DFT results

[r2SCAN+rVV10] clean Co(0001) surface, surface Co atom (bonded to 9 Co, and to C and Mo of the adsorbate; 0.1 Å above the adsorbate-free surface's top heavy atom; one of 3 alike) beside the adsorbed product of the step Mo(CO)6 → Mo(CO)5* + CO*, coverage 1.19 per nm² (remark: the product may have lower forms): shortest bond length Co-Co = 2.41 Å, longest bond length Co-Co = 2.53 Å, bond length Co-C (to the adsorbate) = 2.25 Å, bond length Co-Mo (to the adsorbate) = 2.67 Å